Computed values

Q: What does DFT-r2SCAN give for La<sub>2</sub>MoO<sub>8</sub>Sr<sub>2</sub> (C2/m)?
A: The magnetic moment is 0.00 μB per atom.

Task: estimate the r2SCAN+U result for Ac<sub>2</sub>FeNiO<sub>6</sub> (I4/m).
Answer: volume 12.3 Å³ per atom

Q: What does DFT-r2SCAN give for Li<sub>4</sub>S<sub>4</sub>Ti (I-42m)?
A: The density is 1.83 g/cm³, the energy above competing phases is 35 meV/atom and the cohesive energy is 4.04 eV/atom.

Q: What does DFT-r2SCAN give for B<sub>2</sub>Li (P6/mmm)?
A: The density is 1.79 g/cm³, the cohesive energy is 4.67 eV/atom and the states at Fermi level is 0.23 per eV per atom.

Q: What does DFT-r2SCAN give for AuCl<sub>2</sub>Li (R-3m)?
A: The electronic permittivity by r2SCAN is 3.75.

Q: What does DFT-r2SCAN give for LiN<sub>2</sub>U (P-3m1)?
A: The density is 7.80 g/cm³, the energy above competing phases is 128 meV/atom and the cohesive energy is 5.45 eV/atom.

Task: estimate the r2SCAN+rVV10 result for Li<sub>4</sub>O<sub>3</sub>Rb<sub>2</sub> (C2/m).
Answer: shear modulus 12 GPa and Young's modulus 31.8 GPa

Q: What does DFT-r2SCAN give for CLaMn (P4<sub>2</sub>/nnm)?
A: The magnetic moment is 0.00 μB per atom.